{"formula": "Th4Cr2Co2Si6CSe2", "sg": "I4/mmm", "case": "(001) surface", "xc": "r²SCAN", "work function [eV]": 4.70}
{"formula": "Zr3P", "sg": "Pnma", "case": "(101) surface", "xc": "GGA-PBEsol", "work function [eV]": 3.58}
{"formula": "(01-12) V4N surface", "sg": "P3121, no. 152", "xc": "r²SCAN", "work function [eV]": 4.11}
{"formula": "(310) InY2Ge2 surface", "sg": "P4/mbm, no. 127", "xc": "r²SCAN", "work function [eV]": 3.54}
{"formula": "Hf2BSb", "sg": "P63/mmc", "case": "(10-12) surface", "xc": "r²SCAN", "work function [eV]": 3.54}
{"formula": "Co2Rh2Be3Si", "sg": "P-4m2", "case": "(111) surface, no spin", "xc": "r²SCAN", "work function [eV]": 4.54}
{"formula": "(113) V5B6 surface", "sg": "Pmma, no. 51", "xc": "r²SCAN", "work function [eV]": 4.65}
{"formula": "(01-18) SnInPt3 surface", "sg": "R-3m, no. 166", "xc": "r²SCAN", "work function [eV]": 4.60}